DFT results

rev-vdW-DF2 predicts that Al(CH3)Cl2 adsorbed on Al/Cu-terminated η2-CuAl(001) (axes b < c < a) (remark: this method missed its lab check) has an adsorption energy ΔE_ads (exothermic negative) of -2.06 eV and a formation energy w.r.t. Al(s) + CH₄(g) + HCl(g) + H₂(g) of -3.59 eV.